First-principles data

harmonic transition-state theory on RPBE//rev-vdW-DF2 predicts that the reaction Ru(dmbd)(CO)3* → Ru(dmbd)(CO)2* + CO* on Ru(0001) precovered with 7.5 H per nm² (1.59 nm² cell, dmbd: 2,3-dimethylbutadiene) (remark: a ligand is bound by another atom than usual; may be too fast, as any rise to the separated fragments isn't counted) has a log10 of the forward rate constant in s⁻¹ at 200 °C of 13.0, a log10 of the forward rate constant in s⁻¹ at 300 °C of 13.1 and a log10 of the forward rate constant in s⁻¹ at 400 °C of 13.1. harmonic transition-state theory on RPBE//rev-vdW-DF2 predicts that the reaction BF* + H* → HF* + B* on Mo(111) (remark: only an estimate, as no saddle converged) has a log10(k_f/s⁻¹) at 200 °C, per site at unit coverages of -3.9, a log10(k_f/s⁻¹) at 300 °C, per site at unit coverages of -1.1, a log10(k_f/s⁻¹) at 400 °C, per site at unit coverages of 0.9 and a common logarithm of the rate constant of the back reaction in s⁻¹ per site, at 300 °C and unit coverages of 10.2.